HSE06 run on O vacancy near the o-Hf0.5Zr0.5O2(100)/a-SiO2 interface, 4.5 Å into the orthorhombic Hf0.5Zr0.5O2 layer from interface 1, coordinated by 2 Hf plus 1 Zr (remark: one site in one model; this method missed its lab check) finished: vertical level above valence band of orthorhombic Hf0.5Zr0.5O2 (charge +1 to 0) = 5.12 eV, lattice relaxation energy following the vertical +1 → 0 transition = 0.92 eV, vertical level above valence band of orthorhombic Hf0.5Zr0.5O2 (charge 0 to +1) = 3.19 eV, lattice relaxation energy following the vertical 0 → +1 transition = 1.01 eV, total mass-weighted displacement, +1/0 = 3.6 amu^½ Å